GGA-PBEsol predicts that La4SeSO12 (C2) has an average distance between S and its 4 nearest neighbours of 1.492 Å and an average distance between Se and its 4 nearest neighbours of 1.658 Å.